Calculated properties

tetragonal Al₂Ni₉Sc [P4/mmm] by DFT-r2SCAN → mean net atomic charge of Sc from Bader analysis 1.50 e, mean net atomic charge of Ni from Bader analysis -0.62 e, mean net atomic charge of Al from Bader analysis 2.02 e
hexagonal MnLi₆Se₄ [P6₃mc] by DFT-r2SCAN → mean net atomic charge of Li from Bader analysis 0.89 e, mean net atomic charge of Mn from Bader analysis 0.97 e, mean net atomic charge of Se from Bader analysis -1.58 e
monoclinic Am₈Sb₃O₈ [C2/m] by DFT-r2SCAN → mean net atomic charge of Am from Bader analysis 1.76 e, mean net atomic charge of Sb from Bader analysis -1.17 e, mean net atomic charge of O from Bader analysis -1.32 e
tetragonal NpOCl₃ [P4₂/mnm] by r2SCAN+rVV10 → mean net atomic charge of Np from Bader analysis 2.55 e, mean net atomic charge of O from Bader analysis -1.00 e, mean net atomic charge of Cl from Bader analysis -0.52 e
Cs3CeY2Te6 [C2/m] by r2SCAN+rVV10 → mean net atomic charge of Cs from Bader analysis 0.76 e, mean net atomic charge of Ce from Bader analysis 1.72 e, mean net atomic charge of Y from Bader analysis 1.89 e, mean net atomic charge of Te from Bader analysis -1.29 e
monoclinic SnCs₂H₄F₁₀ [P2₁/c] by DFT-r2SCAN → mean net atomic charge of Cs from Bader analysis 0.95 e, mean net atomic charge of Sn from Bader analysis 2.83 e, mean net atomic charge of H from Bader analysis 0.75 e, mean net atomic charge of F from Bader analysis -0.77 e
tetragonal Pd₉TiMg₂ [P4/mmm] by DFT-r2SCAN → mean net atomic charge of Mg from Bader analysis 1.61 e, mean net atomic charge of Ti from Bader analysis 1.60 e, mean net atomic charge of Pd from Bader analysis -0.54 e
Cs2YAgAt6 [Fm-3m] by r2SCAN+rVV10 → mean net atomic charge of Cs from Bader analysis 0.85 e, mean net atomic charge of Y from Bader analysis 1.87 e, mean net atomic charge of Ag from Bader analysis 0.35 e, mean net atomic charge of At from Bader analysis -0.65 e
tetragonal Ag₂MgY₂ [P4/mbm] by DFT-r2SCAN → mean net atomic charge of Y from Bader analysis 1.59 e, mean net atomic charge of Mg from Bader analysis 0.93 e, mean net atomic charge of Ag from Bader analysis -2.05 e
Pd2AuGe4 [R-3m] by DFT-r2SCAN → mean net atomic charge of Pd from Bader analysis -0.48 e, mean net atomic charge of Au from Bader analysis -0.53 e, mean net atomic charge of Ge from Bader analysis 0.37 e
triclinic Cu₂TlRb₂Cl₆ [P1̄] by r2SCAN+U+rVV10 → mean net atomic charge of Rb from Bader analysis 0.88 e, mean net atomic charge of Tl from Bader analysis 0.93 e, mean net atomic charge of Cu from Bader analysis 0.66 e, mean net atomic charge of Cl from Bader analysis -0.67 e
tetragonal Cu₃RhCa₂Ge₄ [P4̄m2] by DFT-r2SCAN → mean net atomic charge of Ca from Bader analysis 1.41 e, mean net atomic charge of Rh from Bader analysis -0.73 e, mean net atomic charge of Cu from Bader analysis -0.27 e, mean net atomic charge of Ge from Bader analysis -0.32 e
monoclinic AcTl₂K₃O₆ [C2/m] by DFT-r2SCAN → mean net atomic charge of K from Bader analysis 0.82 e, mean net atomic charge of Tl from Bader analysis 1.45 e, mean net atomic charge of Ac from Bader analysis 2.19 e, mean net atomic charge of O from Bader analysis -1.26 e
Tl2CeU2S6 [C2/m] by r2SCAN+rVV10 → mean net atomic charge of Tl from Bader analysis 0.62 e, mean net atomic charge of Ce from Bader analysis 1.87 e, mean net atomic charge of U from Bader analysis 2.03 e, mean net atomic charge of S from Bader analysis -1.19 e
alpha-CsSO₂F by DFT-r2SCAN → mean net atomic charge of Cs from Bader analysis 0.92 e, mean net atomic charge of S from Bader analysis 2.53 e, mean net atomic charge of O from Bader analysis -1.39 e, mean net atomic charge of F from Bader analysis -0.68 e
rhombohedral RuNiF₆ [R3̄] by r2SCAN+U → mean net atomic charge of Ni from Bader analysis 1.55 e, mean net atomic charge of Ru from Bader analysis 2.24 e, mean net atomic charge of F from Bader analysis -0.63 e
monoclinic RhAuTe₄ [C2/m] by r2SCAN+rVV10 → mean net atomic charge of Au from Bader analysis -0.30 e, mean net atomic charge of Rh from Bader analysis -0.18 e, mean net atomic charge of Te from Bader analysis 0.12 e
orthorhombic Sc₅La₃ [Cmmm] by DFT-r2SCAN → mean net atomic charge of La from Bader analysis 0.04 e, mean net atomic charge of Sc from Bader analysis -0.03 e
monoclinic TiAg₂Te₃ [C2/m] by r2SCAN+rVV10 → mean net atomic charge of Ag from Bader analysis 0.07 e, mean net atomic charge of Ti from Bader analysis 1.50 e, mean net atomic charge of Te from Bader analysis -0.55 e
orthorhombic GaCa₂Sr [Cmcm] by DFT-r2SCAN → mean net atomic charge of Sr from Bader analysis 1.14 e, mean net atomic charge of Ca from Bader analysis 0.93 e, mean net atomic charge of Ga from Bader analysis -3.00 e
rhombohedral ZrLaAs₂ [R3̄m] by DFT-r2SCAN → mean net atomic charge of La from Bader analysis 1.55 e, mean net atomic charge of Zr from Bader analysis 1.75 e, mean net atomic charge of As from Bader analysis -1.65 e
orthorhombic NiCaGe₂ [Immm] by DFT-r2SCAN → mean net atomic charge of Ca from Bader analysis 1.36 e, mean net atomic charge of Ni from Bader analysis -0.48 e, mean net atomic charge of Ge from Bader analysis -0.44 e
monoclinic MnPO₄ [C2/c] by r2SCAN+U → mean net atomic charge of Mn from Bader analysis 1.94 e, mean net atomic charge of P from Bader analysis 3.89 e, mean net atomic charge of O from Bader analysis -1.46 e
monoclinic H₄OF₂ [P2₁/c] by r2SCAN+rVV10 → mean net atomic charge of O from Bader analysis -1.26 e, mean net atomic charge of H from Bader analysis 0.71 e, mean net atomic charge of F from Bader analysis -0.78 e
hexagonal In₄Ag₃ [P6/mmm] by DFT-r2SCAN → mean net atomic charge of Ag from Bader analysis -0.21 e, mean net atomic charge of In from Bader analysis 0.16 e
orthorhombic NiSc₂Y [Immm] by DFT-r2SCAN → mean net atomic charge of Ni from Bader analysis -2.44 e
tetragonal CoMnYP₂ [I4̄m2] by DFT-r2SCAN → mean net atomic charge of Y from Bader analysis 1.72 e, mean net atomic charge of Mn from Bader analysis 0.30 e, mean net atomic charge of Co from Bader analysis -0.11 e, mean net atomic charge of P from Bader analysis -0.96 e
tetragonal CuCoTi₂ [P4/mmm] by DFT-r2SCAN → mean net atomic charge of Ti from Bader analysis 1.29 e, mean net atomic charge of Co from Bader analysis -1.34 e, mean net atomic charge of Cu from Bader analysis -1.23 e
tetragonal In₄Sc₄Y₅ [I4/m] by DFT-r2SCAN → mean net atomic charge of Y from Bader analysis 1.30 e, mean net atomic charge of Sc from Bader analysis 1.07 e, mean net atomic charge of In from Bader analysis -2.53 e
tetragonal Al₂RhMgBa [P4/mmm] by DFT-r2SCAN → mean net atomic charge of Ba from Bader analysis 0.95 e, mean net atomic charge of Mg from Bader analysis 1.34 e, mean net atomic charge of Rh from Bader analysis -4.35 e, mean net atomic charge of Al from Bader analysis 1.03 e
orthorhombic YBa₂GeS₅ [Cmc2₁] by r2SCAN+rVV10 → mean net atomic charge of Ba from Bader analysis 1.49 e, mean net atomic charge of Y from Bader analysis 2.02 e, mean net atomic charge of Ge from Bader analysis 1.06 e, mean net atomic charge of S from Bader analysis -1.21 e
tetragonal GaMnCuTe₄ [P4₁22] by r2SCAN+rVV10 → mean net atomic charge of Cu from Bader analysis 0.22 e, mean net atomic charge of Mn from Bader analysis 0.89 e, mean net atomic charge of Ga from Bader analysis 0.74 e, mean net atomic charge of Te from Bader analysis -0.46 e